Calculated properties

tetragonal Ag₂SiP₂ [I-42d] by HSE06 hybrid DFT -> calculated band gap 0.8 eV